Simulation summary

DFT (r2SCAN) gives Ba3CdNb2O9 in #164 a ΔHf of -3.0 eV atom⁻¹.

DFT (PBE) predicts that Cl4Pb in #217 has a ΔHf of -0.7 eV atom⁻¹.